Formula, System, Theory, Remark, Cl-B bond distance [Å], Distance from adsorbate Cl to the bonded surface Al atom [Å], Perpendicular height above the outermost heavy atom of the adsorbate-free substrate [Å]
bare amorphous Al2O3, "Cl atom (in BCl2; bonded to B, and to Al of the surface) of reacted BCl3 (split into BCl2 (on Al and O) and Cl (on Al)), coverage 0.90 per nm²", r2SCAN+rVV10, "one small patch, and a learned potential made the glass; other products may be lower", 2.07, 2.26, 1.5